At the GGA-PBE level, SSe2TeZn4 [Pm, no. 6] shows a lattice constant a of 6.692 Å, a lattice constant b of 4.082 Å, a lattice constant c of 7.067 Å, a density of 4.981 g/cm³, a mean distance to the nearest neighbour of 2.445 Å and a β of the conventional cell of 90.00 °.
At the rVV10 level, SSeSn2 [Pmn21, no. 31] (at 1.5 gigapascals) shows a lattice constant a of 4.131 Å, a lattice constant b of 11.48 Å, a lattice constant c of 4.420 Å, a density of 5.521 g/cm³, a mean distance to the nearest neighbour of 2.739 Å and a mean distance from the Sn site to its 3 nearest neighbours of 2.760 Å.
At the GGA-PBEsol level, LaMoP3 [Ama2, no. 40] shows a lattice constant a of 4.255 Å, a lattice constant b of 15.01 Å, a lattice constant c of 7.296 Å, a density of 4.672 g/cm³, a mean distance to the nearest neighbour of 2.443 Å and a shortest distance from P to its first shell of neighbours of 2.319 Å.
At the GGA-PBEsol level, O9ReTeW [P3m1, no. 156] shows a lattice constant a of 5.357 Å, a lattice constant c of 6.560 Å, a density of 6.535 g/cm³ and a mean distance to the nearest neighbour of 1.885 Å.
At the GGA-PBE level, NbO4Ti [I-4m2, no. 119] shows a lattice constant a of 3.929 Å, a lattice constant c of 9.766 Å, a density of 4.510 g/cm³, a mean distance to the nearest neighbour of 2.007 Å, a shortest distance from Nb to its first shell of neighbours of 2.006 Å and a longest distance from Nb to its first shell of neighbours of 2.027 Å.
According to r²SCAN, KScHf2O6 [Amm2] has a lattice constant a of 8.136 Å, a lattice constant b of 5.659 Å, a lattice constant c of 5.919 Å, a density of 6.544 g/cm³ and a mean distance to the nearest neighbour of 2.085 Å.
Experimentally, PtTi (B2, Pm-3m) at ambient pressure has a = 3.192 Å. At the GGA-PBEsol level, B2 PtTi (at 9 gigapascals) shows a lattice constant a of 3.098 Å, a density of 13.57 g/cm³ and a mean distance to the nearest neighbour of 2.683 Å.
According to PBE+U, NaV4O10 [C2/m] has a lattice constant a of 11.69 Å, a lattice constant b of 3.701 Å, a lattice constant c of 9.301 Å and a β of the conventional cell of 91.40 °.